Simulation summary

compound  theory  Ni-N distance in the transition state (breaking bond) [Å]  magnitude of the transition state's imaginary frequency (rigid slab) [cm-1]  net Bader charge on the adsorbate in the transition state [e]  zero-point correction to the forward barrier [eV]
reaction Ni(NO)* → Ni* + NO* on Ni/Si-terminated NiSi(010) (axes b < a < c)  rev-vdW-DF2  2.77  87  -1.93  -0.02